Simulation summary

- Ni7VGe2 in I4/mmm, under 6 GPa: GGA-PBEsol calculated band gap 0.00 eV
- ZnKRbTe in F-43m: RS-DDH calculated band gap 2.47 eV
- Sn2H2Cl4 in P2_1/c: rVV10 calculated band gap 2.79 eV
- MgRb2IBr3 in Immm, under 4.5 GPa: r²SCAN calculated band gap 4.28 eV
- BaSb3 in P21/c: HSE calculated band gap 0.89 eV
- W3Ta2C2N3 in P3m1: GGA-PBEsol calculated band gap 0.00 eV
- rock-salt mercuric selenide in Fm-3m, initially in the B1 phase: HSE calculated band gap 0.00 eV; vs experiment: HgSe (F-43m): band gap 0.0 eV (zero-gap material)
- CsCl-type cobalt monosilicide: r2SCAN+rVV10 calculated band gap 0.00 eV
- SrW2O6 in C2/m: DFT-LDA calculated band gap 1.25 eV
- Ir4Ti3HfCa2 in C222, using the Ca2HfZr3Ir4 cell parameters: GGA-PBEsol calculated band gap 0.00 eV
- C2H5SbO2 in P1, under 4 GPa: DSH calculated band gap 5.88 eV
- sodium tin bromide in P1, Cm atomic arrangement with 14% mixed pairs: B1WC calculated band gap 3.59 eV
- Sn2MoS5Se in Cm: HSE calculated band gap 0.36 eV
- Pt2Ni7 in P-31m: DFT-LDA calculated band gap 0.00 eV
- LaCoNiGa5 in C2: HSE calculated band gap 0.00 eV
- Al8P5Sb3 in Amm2: r²SCAN calculated band gap 0.98 eV
- PAt3 in R-3: DD-r2SCANH calculated band gap 1.87 eV
- Hg7Se6Te in R3m: HSE calculated band gap 0.00 eV
- SrGe2Br6 in C2/m: HSE calculated band gap 3.29 eV
- GaCdInF6 in P312: HSE calculated band gap 3.52 eV
- BiTiBaNaO6 in F-43m: evGW0@r2SCAN calculated band gap 2.78 eV
- Bi2Cr2Ra in I4/mmm, under 0.5 GPa: HSE calculated band gap 0.00 eV
- VZrS2Se2 in P-6m2: HSEsol calculated band gap 0.00 eV
- B1 indium(III) arsenide, under 4 GPa: HSE calculated band gap 0.00 eV; vs experiment: InAs (phase not stated) at ambient pressure: band gap 0.36 eV (typical value)
- PbAsSe in Pnna: HSE calculated band gap 0.00 eV
- Fe2Sn in P63/mmc: GGA-PBEsol calculated band gap 0.00 eV
- NiPtBa2S6 in Fm-3m, under 1 GPa: HSE calculated band gap 0.00 eV
- Sn2ZrS4Te2 in P-3m1, at 6 GPa: DFT-LDA calculated band gap 0.00 eV
- HfZr2VN4 in Cm, +1.5% uniaxial strain along [100], other dimensions held: HSE calculated band gap 0.00 eV
- Zn3MgSeTe3 in P3m1, using the MgCd3SeTe3 cell parameters: GGA-PBEsol calculated band gap 0.35 eV
- Si2H8NO2P in P2_1/c: HSE06+D3 calculated band gap 4.32 eV
- AlIrLu in P-62m: TM calculated band gap 0.00 eV